formula, space group, system, theory, remark, result
HfSiO4, "I41/amd, no. 141", silver on the silicon site, DD-RSH-CAM, a further charge may be stable, max. stable charge state q 1 e; lowest thermodynamically stable charge state -3 e
"tetragonal Hf0.5Zr0.5O2:Sn (P42/nmc, Sn at 6.25% of cations)", -, "clamped to the polar phase's (111) plane at -2% biaxial strain, in its own lowest orientation, one quasi-random Hf15Zr15Sn2O64 cell", HSE06 on r²SCAN+rVV10 geometries, "the same calculation in r2SCAN+rVV10 missed its lab check; the tetragonal cell is distorted, and is tetragonal only on average", energy relative to the polar orthorhombic Pca2_1 film 3.1 meV per formula unit
amorphous In-Ga-Zn-O (In:Ga:Zn = 2:1:3), -, "O atom (bonded to 1 In, 1 Ga and 2 Zn; 3.05 Å from the defect) at interstitial H (charge -1; as a hydroxyl; nearest metals Zn at 2.3 Å, In at 2.5 Å, Zn at 2.6 Å, In at 2.8 Å and In at 2.8 Å)", LAK on r²SCAN geometries, "such values missed their lab check; a learned potential made the glass; it may ionize in a larger cell; metals trap two of the electrons, and in HSE06 such forms are almost never as stable as charge +1", nuclear quadrupole coupling constant C_Q of ¹⁷O -2.46 MHz
bond scission of adsorbed CH2CCHC that gives CHCCHC* and H* on iridium (100), -, -, optB88-vdW//rev-vdW-DF2, the same calculation in rev-vdW-DF2 missed its lab check, forward activation barrier from the adsorbed reactant 0.17 eV
clean Cu(111), -, "C atom (bonded to O and 3 C) of intact adsorbed tBuOH, coverage 1.14 per nm²", r²SCAN+rVV10, -, d_C-O 1.47 Å; shortest C-C bond distance 1.51 Å; longest C–C bond 1.52 Å; perpendicular height above the outermost heavy atom of the adsorbate-free substrate 3.4 Å
non-crystalline In-Zn oxide of metal composition In:Zn = 1:2, -, "Zn atom (bonded to 4 O; 2.09 Å from the defect) at an O vacancy holding one H (charge +1; as H on metal; the missing O was bonded to 5 Zn; nearest metals Zn at 1.9 Å, Zn at 2.0 Å, Zn at 2.1 Å, Zn at 2.4 Å and Zn at 2.5 Å)", r²SCAN, such values missed their lab check; a learned potential made the glass, ⁶⁷Zn NQCC (C_Q) 22.8 MHz; asymmetry η_Q of the quadrupole coupling tensor 0.62
Ni, "Fm-3m, no. 225", "kink in the close-packed type-B ledge, whose riser is a triangular microfacet, on the (111) surface, unreconstructed, from the vicinal (9 11 5) surface with kinks 6.1 Å apart and terraces 7.1 Å wide, for the Ni atom with 8 neighbours within 2.94 Å", GGA-PBEsol, -, "displacement u_⊥ from the bulk lattice site (normal to the vicinal plane, positive outwards) -0.08 Å; mean signed deviation of bond lengths from their bulk values -1.2 %; occupied d-band center relative to the Fermi level -1.76 eV; site-resolved magnetic moment 0.71 μ_B"
bare monoclinic HfO2(001), -, "O atom (bonded to C, and to Hf of the surface) of intact adsorbed CoCp(CO)2, coverage 0.95 per nm²", r²SCAN ΔSCF on r²SCAN+rVV10 geometries, "its lab check passed, but had no case like this; the surface is metastable, as it has a lower form; a bond of the surface opens", initial-state O 1s chemical shift referenced to the substrate signal 0.58 eV
ZnSe, F-43m, "cleavage on the (111) plane, with a stepped cut in a cell of 8.02 × 8.02 Å at 60°", r²SCAN, not checked against measurements; may depend on the slab's thickness, ideal work of separation to form two relaxed surfaces in the most favorable configuration found with r2SCAN 1.212 J/m^2
clean Rh(111), -, "C atom (bonded to H, 2 C and Hf, and to Rh of the surface) of intact adsorbed HfCp(NMe2)3, coverage 1.01 per nm²", r²SCAN ΔSCF on r²SCAN+rVV10 geometries, "not checked against measurements; partly dissociated, with a bond stretched by over 18%", "core-level C 1s binding-energy shift (relative to C bonded to H, 2 C and Hf in gaseous HfCp(NMe2)3, after adding the adsorbate-free surface's work function) -0.27 eV; initial-state part of the C 1s shift (relative to C bonded to H, 2 C and Hf in gaseous HfCp(NMe2)3, after adding the adsorbate-free surface's work function) 2.29 eV; final-state (screening) part of the C 1s shift (relative to C bonded to H, 2 C and Hf in gaseous HfCp(NMe2)3, after adding the adsorbate-free surface's work function) -2.56 eV"
O interstitial in amorphous In-Ga-O (In:Ga = 2:1), -, "at a site where it rests at charge 0 as a peroxide ion, with O bonded to Ga at 2.14 Å, In at 2.24 Å, In at 2.44 Å, and O bonded to Ga at 2.05 Å, In at 2.23 Å, In at 2.40 Å, In at 2.63 Å", DD-PBE0, "a learned potential made the glass; not checked against measurements, and a related check on crystals missed; a single hole may be bound too weakly; one site in one model; a lower form of another sort isn't counted", effective correlation energy U -0.45 eV
argutite (GeO2), -, "nitrogen on the oxygen site paired with nitrogen on the oxygen site, charge -1, spin 1/2, about C1 symmetry, nucleus: O with 3 Ge at 1.87 to 1.93 Å, 2.68 Å from the atom with the most spin", HSE, -, oxygen-17 hyperfine interaction tensor eigenvalue closest to zero -3.78 MHz; ¹⁷O A-tensor eigenvalue of intermediate magnitude -4.03 MHz; oxygen-17 hyperfine interaction tensor eigenvalue farthest from zero -14.2 MHz; core-polarization contribution to the ¹⁷O isotropic hyperfine coupling constant 2.40 MHz
amorphous In-Ga-Zn-O (In:Ga:Zn = 3:1:1), -, "O atom (bonded to 2 In and 2 Zn; 3.03 Å from the defect) at an O vacancy holding one H (charge +1; as H on metal; the missing O was bonded to 2 In and 2 Zn; nearest metals Zn at 1.5 Å, In at 2.2 Å, In at 2.3 Å, Zn at 2.3 Å and Zn at 3.4 Å)", HSE06 on r²SCAN geometries, such values missed their lab check; a learned potential made the glass, nuclear quadrupole coupling constant C_Q of ¹⁷O -2.28 MHz
Ti, "P63/mmc, no. 194", "rhodium diffusion via vacancies, on Ti's site, paired with a vacancy of Ti", r²SCAN, -, local magnetic moment on Rh in the transition state 0 μ_B; relaxation volume ΔV_rel at the transition state -12.3 Å3; minimum Rh-Ti distance at the transition state 2.33 Å
OH-covered a-SiO2 with 4.1 OH sites per nm², -, "reaction O-H* + SiI4 → O-SiI3* + HI (first ligand exchange), 1.45 nm² cell", HSE06-D3(BJ)//r²SCAN+rVV10 with a ωB97M-V cluster correction, r2SCAN+rVV10 missed its lab check on barriers; one patch of a glass that a learned potential made, "barrier height ΔE‡ referenced to the adsorbed reactant state 1.44 eV; TS energy relative to isolated reactants 0.32 eV; activation barrier for the reverse reaction, starting from the adsorbed products 1.34 eV; overall activation energy (maximum energy increase from any state to any later state, including desorption) 1.44 eV"
a-SiCN:H with 21 at.% H (modeled as Si46N32C26H28), -, "reaction Si-H + HBr → Si-Br + H2 of one molecule with one Si-H bond, at one 1.49 Å bond picked as typical, with the attacked Si bonded to 1 H, 1 N and 2 C, and the leaving H to 1 Si", PBE0-D3(BJ) on r²SCAN+rVV10 geometries, the same calculation in r2SCAN+rVV10 missed its lab check on reaction energies; the glass is a bond-switching model; this glass's gap and easiest reactions may be those of defects, "energy of reaction (referenced to the free gas and pristine glass, with the byproduct desorbed to the gas phase, negative when favorable) -0.80 eV"
4H-SiC, -, "germanium on the silicon site paired with phosphorus on the silicon site, 4H polytype, charge +1, on the Si site with 4 C at 1.89 to 1.90 Å and the Si site with 4 C at 1.88 to 1.89 Å", r²SCAN, -, mean Bader charge per atom for 2 Si atoms lying 3.4 Å from the defect center 2.77 e; mean Bader charge per atom for 2 Si atoms lying 4.1 Å from the defect center 2.77 e; Bader effective charge of an individual Si atom at a distance of 4.6 Å from the defect center 2.76 e
"short-circuited metal-insulator-metal stack (metal: Mo(110), insulator: wurtzite Al0.67Sc0.33N(0001))", -, "8 cation planes thick, ordered alloy with zigzag chains of the rarer cation, bcc Mo strained to fit the film, abrupt single-domain model, polarized from bottom to top, with one N vacancy in the outermost layer at the top interface, one per 83 Å², neutral cell, planes counted from the interface that the polarization points away from", r²SCAN+rVV10, not checked against measurements, DOS at the Fermi level in cation layer 7 0.017 per eV per cation; DOS at the Fermi level in cation layer 8 0.077 per eV per cation
non-crystalline Ga-Zn oxide of metal composition Ga:Zn = 5:1, -, "O atom (neighbours Ga at 1.87 Å (which has 5 O), Zn at 1.90 Å (3 O), Ga at 1.92 Å (6 O)), defect-free, quenched sample 4", HSE06 ΔSCF on r²SCAN geometries, not checked against measurements; a learned potential made the glass, "E_B(O 1s) − ⟨E_B(O 1s, defect-free film)⟩ -0.34 eV"
"Cl-adsorbed In0.5Ga0.5As(110) (θ = 16.5 Cl/nm², initially adsorbate-free surface)", -, 1.46 nm² cell, r²SCAN+rVV10, "a rebuilt layer, which a real surface needn't reach; the alloy is an ordered stand-in", mean net atomic charge (Bader) of added Cl with 1 Ga neighbours -0.57 e; average Cl–Ga bond length of added Cl bonded to 1 Ga 2.148 Å
cleavage by aqueous HCl of the Ta–N bond in a TaO(OH)2-NHTaO(OH)2 cluster modeling the oxidized surface of tantalum nitride, -, "3 further explicit waters, etchant at 1 mol/L, its parts already together, a path on which the metal first binds the new group", r²SCAN-D4/SMD//B3LYP-D4, "this method missed its lab check; includes the metal's uptake of water; the metal may hold too few waters; forms with a further bridge, which can be much lower, were left out", "complexation free energy at 25 °C (reactant complex minus separated reactants) -115.1 kJ mol⁻¹; activation free energy from the separated reactants to the first transition state (Ta–Cl bond formation) at 25 °C -99.3 kJ mol⁻¹; ΔG(INT) relative to isolated reactants (bond unbroken, new metal-bound group other than H₂O, T = 25 °C) -126.6 kJ mol⁻¹; G_rel of transition state 2 (H transfer and Ta–N bond rupture, 25 °C, zero at the isolated reactants) -79.2 kJ mol⁻¹; Gibbs free energy of the product complex relative to the separated reactants at 25 °C -179.3 kJ mol⁻¹"
addition reaction Nb((CH3)3CN)(N(CH3)2)3(g) + N2H4(g) → Nb((CH3)3CNH)(N(CH3)2)3(NH2NH)(g), -, -, transition-state theory with Eckart tunneling on r²SCAN-D4//ωB97X-D3(BJ), not checked against measurements; may be far slower at low pressure, log₁₀ of the second-order rate constant (cm³ molecule⁻¹ s⁻¹) in the infinite-pressure limit at 100 °C -22.0; log₁₀ of the second-order rate constant (cm³ molecule⁻¹ s⁻¹) in the infinite-pressure limit at 200 °C -20.6; log₁₀ of the second-order rate constant (cm³ molecule⁻¹ s⁻¹) in the infinite-pressure limit at 300 °C -19.6; log₁₀ of the second-order rate constant (cm³ molecule⁻¹ s⁻¹) in the infinite-pressure limit at 400 °C -18.8
h-BN, "P63/mmc, no. 194", "antisite boron on the nitrogen sublattice, at the measured lattice, charge +1, spin 1/2, about C1 symmetry, nucleus: B with 2 N at 1.44 to 1.45 Å and 1 B at 1.69 Å, 1.69 Å from the atom with the most spin", DD-PBE0 on HSE06 geometries, the state is in doubt, a_iso(¹¹B) -7.40 MHz; ¹¹B anisotropic hyperfine constant b (A∥ = a + 2b) 2.56 MHz; boron-11 quadrupole coupling constant (QCC) 4.45 MHz; spin density integrated over the atom's Voronoi cell 0.011 electrons
"Zn-Ti co-doped h-BN-like GaN (16.7% Zn, 16.7% Ti of cation sites), constrained to be planar", -, "clamped to the wurtzite phase's (0001) plane at 0% biaxial strain, one quasi-random Ga32Zn8Ti8N48 cell", r²SCAN, not checked against measurements, "energy difference from the wurtzite film, E − E_film(wurtzite) 407.7 meV per formula unit"